Computed values

Task: estimate the GW (G0W0@PBE) result for LiScS₂ (space group P6̄m2, no. 187).
Answer: computed direct gap Eg,dir 2.534 eV

Q: What does GGA-PBE give for Ge₂SiN₄ (space group Pm, no. 6) (+1% strain applied along the [010] axis)?
A: The computed direct gap Eg,dir is 3.193 eV.